[r²SCAN + T-matrix and Boltzmann transport] 4H-SiC, Pt_C, 4H polytype, quasi-cubic (k) C site, neutral, averaged over directions (remark: this method missed its lab check): defect concentration giving Δκ_L/κ_L,0 = −10% at 300 K = 1.2e+18 per cm³, defect concentration giving Δκ_L/κ_L,0 = −50% at 300 K = 2.4e+19 per cm³